formula & symmetry & system & method & remark & result & experimental value \\
\hline
CsHfBr$_3$ & P6$_3$/mmc & - & TASK & - & density of states N(E) averaged over approximately E$_F$ ± 0.2 eV 0.404 states/eV per atom & - \\
Ge2Ga2Se5 & P-3m1 & - & HSE06 & - & density of states N(E) averaged over approximately E$_F$ ± 0.2 eV 0.078 states/eV per atom & - \\
ZrCo$_2$Sb$_2$ & P$\bar{3}$m1 & at 3 GPa & WC & - & density of states N(E) averaged over approximately E$_F$ ± 0.2 eV 0.774 states/eV per atom & - \\
Ga4AlN2As3 & R3m & -1% uniaxial strain along [1-100] & r2SCAN & - & density of states N(E) averaged over approximately E$_F$ ± 0.2 eV 0.060 states/eV per atom; strain energy 0.578 meV atom⁻¹; uniaxial tensile stress (negative in compression) -1.117 GPa & - \\
Sc3CoIn2 & P4/mmm & at 15 GPa & WC & - & density of states N(E) averaged over approximately E$_F$ ± 0.2 eV 0.554 states/eV per atom & - \\
Ni2Se3 & R-3 & - & vdW-DF3-opt1 & - & density of states N(E) averaged over approximately E$_F$ ± 0.2 eV 0.604 states/eV per atom & - \\
SrLa$_2$Cu$_3$Ag$_3$ & P$\bar{6}$2m & +1.6% uniaxial strain along [11-20] & PBEsol & - & density of states N(E) averaged over approximately E$_F$ ± 0.2 eV 0.653 states/eV per atom; strain energy 0.810 meV atom⁻¹; uniaxial tensile stress (negative in compression) 0.690 GPa & - \\
Sc$_3$Cd$_2$In & P4/mmm & +2.4% biaxial strain in the (100) plane, other dimensions held & BEEF-vdW & - & density of states N(E) averaged over approximately E$_F$ ± 0.2 eV 1.078 states/eV per atom; strain energy 9.336 meV atom⁻¹; mean biaxial stress (tension positive) 2.848 GPa & - \\
uranium dibismuthide & P4/nmm & - & HISS & not the ground state & density of states N(E) averaged over approximately E$_F$ ± 0.2 eV 0.613 states/eV per atom; electron spin polarization in an energy window around E$_F$ 1.27 %; largest local magnetic moment (spin contribution) 2.845 μ_B & ordered moment = 2.1 μB (for U, 80 K) \\
Mn$_3$CoPd$_2$ & P4/mmm & - & WC & - & density of states N(E) averaged over approximately E$_F$ ± 0.2 eV 0.609 states/eV per atom; electron spin polarization in an energy window around E$_F$ 11.57 %; largest local magnetic moment (spin contribution) 3.768 μ_B & - \\
Pt4Zr4CN & C2/m & - & HSE12s & - & density of states N(E) averaged over approximately E$_F$ ± 0.2 eV 0.556 states/eV per atom & - \\
HfFe$_3$PtNi & Pmm2 & at 2.5 GPa & HSE06 & - & density of states N(E) averaged over approximately E$_F$ ± 0.2 eV 0.346 states/eV per atom; electron spin polarization in an energy window around E$_F$ -13.27 %; largest local magnetic moment (spin contribution) 3.321 μ_B & - \\
RhCo$_3$Ni$_2$ & Amm2 & +2.4% biaxial strain in the (001) plane, other dimensions held & PBEsol & - & density of states N(E) averaged over approximately E$_F$ ± 0.2 eV 0.922 states/eV per atom; electron spin polarization in an energy window around E$_F$ -62.39 %; largest local magnetic moment (spin contribution) 1.827 μ_B; strain energy 19.65 meV atom⁻¹; mean biaxial stress (tension positive) 11.58 GPa & - \\
FePt$_2$Mn & Pmmm & - & PBEsol+SOC & not the ground state & density of states N(E) averaged over approximately E$_F$ ± 0.2 eV 1.099 states/eV per atom; largest local magnetic moment (spin contribution) 3.367 μ_B; largest orbital moment magnitude on any atom 0.053 μ_B & - \\
SrMgAg$_2$Au$_3$ & C2 & on the lattice of CaMgAg2Au3 & r2SCAN & - & density of states N(E) averaged over approximately E$_F$ ± 0.2 eV 0.315 states/eV per atom; shear modulus (VRH average) 29.64 GPa; Young's modulus E in the Hill approximation 81.02 GPa; Poisson's ratio (Hill) 0.367; polycrystalline longitudinal elastic wave velocity v$_l$ 3.551 km s⁻¹; shear sound speed (polycrystalline) 1.629 km s⁻¹ & - \\
Si$_2$BGe & C2/m & - & BLYP & doubtful: a label or description may not fit the structure that was computed & density of states N(E) averaged over approximately E$_F$ ± 0.2 eV 0.468 states/eV per atom & - \\
Ti2HfC & P63/mmc & - & HSE06 & - & density of states N(E) averaged over approximately E$_F$ ± 0.2 eV 0.428 states/eV per atom; shear modulus (VRH average) 75.50 GPa; Young's modulus E in the Hill approximation 192.9 GPa; C$_{11}$ 278.3 GPa; C$_{12}$ 123.6 GPa; C$_{13}$ 65.38 GPa & - \\
Ni$_2$Sn$_3$ & P$\bar{3}$m1 & on the lattice of Ni2In3 & MS1 & - & density of states N(E) averaged over approximately E$_F$ ± 0.2 eV 0.488 states/eV per atom & - \\
zirconium monotelluride & P$\bar{6}$m2 & -3% uniaxial strain along [1-100] & AM05 & - & density of states N(E) averaged over approximately E$_F$ ± 0.2 eV 0.151 states/eV per atom; Fermi-surface average of v$_F$ 3.195 10⁵ m/s & - \\
Hf4AlC2Se & P-6m2 & -0.75% biaxial strain in the (0001) plane & PBEsol & - & density of states N(E) averaged over approximately E$_F$ ± 0.2 eV 0.203 states/eV per atom; strain energy 2.071 meV atom⁻¹; mean biaxial stress (tension positive) -2.517 GPa & - \\
KSc$_2$Br$_6$ & P$\bar{3}$1m & - & rSCAN & - & density of states N(E) averaged over approximately E$_F$ ± 0.2 eV 1.132 states/eV per atom & - \\
Pt5PbP & P4/mmm & +2.4% biaxial strain in the (110) plane, other dimensions held & rev-vdW-DF2 & - & density of states N(E) averaged over approximately E$_F$ ± 0.2 eV 0.356 states/eV per atom & - \\
cubic SrVO$_3$ & - & - & WC & - & density of states N(E) averaged over approximately E$_F$ ± 0.2 eV 0.329 states/eV per atom & - \\
CrNbCN & C2/m & - & r2SCAN & - & density of states N(E) averaged over approximately E$_F$ ± 0.2 eV 0.290 states/eV per atom; electron spin polarization in an energy window around E$_F$ -21.53 %; largest local magnetic moment (spin contribution) 2.588 μ_B & - \\
ScHfN & P-6m2 & at 10 GPa & LDA & - & density of states N(E) averaged over approximately E$_F$ ± 0.2 eV 0.360 states/eV per atom & - \\
B2 CuZr & - & - & WC & - & density of states N(E) averaged over approximately E$_F$ ± 0.2 eV 1.367 states/eV per atom; Fermi-surface average of v$_F$ 2.979 10⁵ m/s & - \\
Y$_2$VCo$_2$ & Immm & on the lattice of Y2TaCo2 & r2SCAN & - & density of states N(E) averaged over approximately E$_F$ ± 0.2 eV 1.195 states/eV per atom & - \\
BaNiPdP$_4$ & I$\bar{4}$m2 & -0.5% uniaxial strain along [100] & MS0 & - & density of states N(E) averaged over approximately E$_F$ ± 0.2 eV 0.347 states/eV per atom & - \\
HgAsP & C2 & -1.2% uniaxial strain along [010] & r2SCAN & - & density of states N(E) averaged over approximately E$_F$ ± 0.2 eV 0.287 states/eV per atom & - \\
TiSnS$_2$Se$_2$ & Cm & -2.4% uniaxial strain along [010], other dimensions held & rVV10 & - & density of states N(E) averaged over approximately E$_F$ ± 0.2 eV 0.205 states/eV per atom; strain energy 4.725 meV atom⁻¹; uniaxial tensile stress (negative in compression) -2.718 GPa & - \\
TiTa$_2$Ge$_6$ & C222 & - & revTPSS & - & density of states N(E) averaged over approximately E$_F$ ± 0.2 eV 0.277 states/eV per atom & - \\
PtZn$_2$Ag$_2$ & Cm & - & HSE06 & - & density of states N(E) averaged over approximately E$_F$ ± 0.2 eV 0.207 states/eV per atom & - \\